Computed values

Pt₅Cu intermetallic [I4/mmm, #139], (116) surface by PBEsol -> work function φ 5.63 eV
molybdenum nitride (Mo₂N) [I4₁/amd, #141] by r²SCAN -> shear elastic modulus 94 GPa, E-modulus 257 GPa; vs experimental value: Mo2N (fcc, Fm-3m): Young's modulus 401 GPa (film, nanoindentation)
Y₃CuSiSe₇ (101̄1) [P6₃, #173] by r²SCAN (remark: may be polar) -> surface formation energy 0.67 J/m²
ZrTc2 [P63/mmc] by r²SCAN -> ρ 9.34 g/cm^3, energy relative to competing phases -47 meV atom⁻¹, cohesive energy Ec 6.42 eV/atom, DOS(EF) 0.90 per eV per atom
Cd₂Zn₂PSeSBr [Pc, #7] by r²SCAN -> r2SCAN electronic dielectric constant 5.91
TaFeRu₂ intermetallic [Fm3̄m, #225], (211) surface by r²SCAN -> work function φ 4.10 eV
Sc3Sb2 [P4/nmm] by r²SCAN (remark: the magnetic order is undecided) -> maximum magnetic moment on an individual atom 0.37 μ_B, magnetic polarization J 0.05 T, magnitude of the spin polarization at the Fermi level 28 %, ferromagnetic stabilization energy relative to the lowest competing magnetic order 0.0 meV per magnetic atom
ThTa2 [P63/mmc] by r²SCAN -> shear elastic modulus 52 GPa, E-modulus 137 GPa
lanthanum antimonide (La₂Sb) [I4/mmm, #139], (110) surface by r2SCAN+rVV10 -> surface formation energy 0.89 J/m²
NaGdCuGe24Si32P5 [P1] by r²SCAN -> volume per atom 21.0 Å³ per atom
CaNi₅In intermetallic [R3̄m, #166] by r²SCAN -> formation energy E_f of the most favorable swap defect between two different elements 1.34 eV
Zn3Sn2Ge5P6 [I-43m] by r2SCAN+rVV10 -> formation energy per atom -0.19 eV/atom
C [Immm, #71] by r2SCAN+rVV10 -> formation energy per atom 0.43 eV/atom; vs experimental value: C (diamond, Fd-3m): formation enthalpy 0.0197 eV/atom (298 K, calorimetry)
titanium gallium oxide (Ti₂GaO) [P6₃/mmc, #194], (101̄1) surface by r²SCAN -> surface formation energy 1.44 J/m²
zinc iron tantalum nitride (Zn₃FeTa₂N₆) [P2₁, #4] by r²SCAN -> maximum magnetic moment on an individual atom 3.18 μ_B, magnetic polarization J 0.00 T, ferromagnetic stabilization energy relative to the lowest competing magnetic order -1 meV per magnetic atom
Rh₃SbTe₂ [Cmcm, #63] by r2SCAN+rVV10 -> formation energy per atom -0.41 eV/atom
Ti₄Ge₃Sb₅ (001) [P4̄2m, #111] by r²SCAN -> surface formation energy 0.89 J/m²
barium iridium oxide (BaIr₂O₆) [P3̄1m, #162], (101̄2) surface by r²SCAN -> work function φ 4.78 eV
Sc₃As₂Te [I4/mmm, #139] by r²SCAN -> net magnetic moment μ 0.00 μB/atom
orthorhombic Ca₃AsN by HSE06 -> calculated Eg (direct) 1.71 eV, calculated SOC-corrected band gap 1.67 eV
V2TeO7 [P212121] by r²SCAN -> calculated bandgap 2.92 eV
MgZrRh2 [Fm-3m], (331) surface by PBEsol -> surface formation energy 2.10 J/m²
RhSn intermetallic [P2₁3, #198], (100) surface by r²SCAN -> work function φ 4.43 eV
TiPd₈Zn₇ intermetallic [P4/mmm, #123] by r²SCAN -> calculated bandgap 0.00 eV
lanthanum actinium oxide (LaAcO₃) [P3m1, #156] by HSE06 -> calculated Eg (direct) 5.39 eV
uranium scandium carbide (USc₆C₆) [P1, #1] by r²SCAN -> bulk modulus 125 GPa
sodium copper silicide (NaCu₂Si₂) [I4/mmm, #139], (100) surface by r²SCAN -> surface formation energy 0.94 J/m²
calcium magnesium silicide (CaMgSi) [P4/nmm, #129] by r²SCAN -> net magnetic moment μ 0.00 μB/atom
Cs₂WNBr₅ [I4mm, #107] by HSE06 -> formation energy per atom -1.10 eV/atom
bismuth oxide (Bi₂O₃) [Pnma, #62] by HSE06 -> calculated bandgap 3.72 eV; vs experimental value: Bi2O3 (phase not stated): band gap 2.8 eV (n-type electrode)
Mg₃Ni(O₂)₄ [R3̄, #148] by r2SCAN+U -> shear elastic modulus 93 GPa, E-modulus 232 GPa
Sc6Mg6ReAu11Sn12 [Pm] by r²SCAN -> volume per atom 22.5 Å³ per atom